Simulation summary

Mo2FeCdO8 (#3) by r2SCAN+U => mean atomic volume 11.8 Å3/atom
Mn2F5 (#15) by DFT-r2SCAN => crystallographic density Dx 3.69 g/cc, energy relative to the most stable decomposition products -8 meV per atom, cohesive energy 4.42 eV/atom; vs experiment: Mn2F5 (phase not stated): density 3.93 g/cm³ (powder, X-ray density from the cell, X-ray diffraction)
zinc-blende BePo (F-43m) by DFT-HSE06 => mean atomic volume 24.9 Å3/atom
CuBaAs (#194) by the RPA on formation and cohesion (on PBEsol's orbitals) => RPA cohesive energy 3.50 eV/atom